DFT results

Formula & Symmetry & Theory & Result \\
\hline
K2In2B2P4O16(OH)2 & P-1 & r2SCAN & electric field gradient Vzz at K -1.26 ×10²¹ V/m²; asymmetry parameter of the electric field gradient at K 0.90; magnitude of the K quadrupole coupling constant 1.83 MHz; frequency of the uppermost K NQR line 1.03 MHz; electric field gradient Vzz at In 1.55 ×10²¹ V/m²; asymmetry parameter of the electric field gradient at In 0.66 \\
KBaAsS4 & P21/m & r2SCAN+rVV10 & electric field gradient Vzz at K 0.91 ×10²¹ V/m²; asymmetry parameter of the electric field gradient at K 0.90; magnitude of the K quadrupole coupling constant 1.32 MHz; frequency of the uppermost K NQR line 0.745 MHz; electric field gradient Vzz at Ba -7.16 ×10²¹ V/m²; asymmetry parameter of the electric field gradient at Ba 0.09 \\
PdIrV2 & P4/mmm & r2SCAN & electric field gradient Vzz at V 2.95 ×10²¹ V/m²; asymmetry parameter of the electric field gradient at V 0.00; magnitude of the V quadrupole coupling constant 3.71 MHz; frequency of the uppermost V NQR line 0.795 MHz; electric field gradient Vzz at Pd 2.37 ×10²¹ V/m²; asymmetry parameter of the electric field gradient at Pd 0.00 \\
Ta2NaRbO6 & P4/mmm & r2SCAN & electric field gradient Vzz at Rb 0.58 ×10²¹ V/m²; asymmetry parameter of the electric field gradient at Rb 0.00; magnitude of the Rb quadrupole coupling constant 1.86 MHz; frequency of the uppermost Rb NQR line 0.931 MHz; electric field gradient Vzz at Na -0.063 ×10²¹ V/m²; asymmetry parameter of the electric field gradient at Na 0.00 \\